DFT results

Cu$_{3}$KO$_{2}$ (space group P$\bar{3}$m1), on the lattice of RbCu3O2 / HSE06 / calculated bandgap: 2.68 eV
Li$_{2}$NiO$_{2}$ (space group P$\bar{3}$m1) / PBE0-1/3 / calculated bandgap: 7.24 eV
CaGa$_{2}$PdSn (space group I4mm), on the lattice of CaPdGa2Ge / HSE06 / calculated bandgap: 0.00 eV
CCsFO$_{3}$Sr (space group P$\bar{6}$m2) / HSE06 / calculated bandgap: 6.00 eV
AgAsMgS$_{4}$ (space group I$\bar{4}$) / evGW0@r2SCAN / calculated bandgap: 3.18 eV
3R-tungsten disulfide (space group R3m), at 6 GPa / GFN1-xTB (tight binding) / calculated bandgap: 1.49 eV [expt.: WS2 (3R, R3m) at ambient pressure: optical gap 2.07 eV]
B$_{3}$P$_{2}$Sb (space group P3m1), +1.5% biaxial strain in the (0001) plane, other dimensions held / HSE06 / calculated bandgap: 0.99 eV
ordered Na$_{0.5}$Li$_{0.5}$TaS$_{2}$ (space group P$\bar{3}$m1), -1% biaxial strain in the (0001) plane / HSE06 / calculated bandgap: 1.07 eV
GeSi$_{2}$ (space group P2/m) / HSEsol / calculated bandgap: 0.95 eV
Ag$_{2}$CaSe$_{4}$ (space group I4$_{1}$/a) / TM / calculated bandgap: 0.00 eV
Ga2SeS (space group C2/m) / HSE06+D3 / calculated bandgap: 2.16 eV
B5N2P2As (space group I-4m2), -3% uniaxial strain along [001] / r2SCAN / calculated bandgap: 0.38 eV
GaMgRh$_{2}$ (space group Fm$\bar{3}$m) / LDA / calculated bandgap: 0.00 eV
tungsten trioxide (WO$_{3}$) (space group P$\bar{4}$2$_{1}$m), -2.25% biaxial strain in the (100) plane, other dimensions held / r2SCAN+rVV10 (remark: doubtful: the cells may differ in a second way, such as a distortion that only some of them made, so their differences needn't come from the stated change) / calculated bandgap: 1.65 eV [expt.: unstrained WO3 (P21/c): band gap 2.75 eV (crystalline)]
Sn3Si6C (space group Imm2) / HSE12s / calculated bandgap: 0.00 eV
HfS$_{5}$SeTa$_{2}$ (space group P3m1) / LDA / calculated bandgap: 0.00 eV